Computed values

[r2SCAN+rVV10 with HSE06 band edges] BiClTe/phosphorene bilayer: electron barrier from phosphorene into BiClTe = -0.727 eV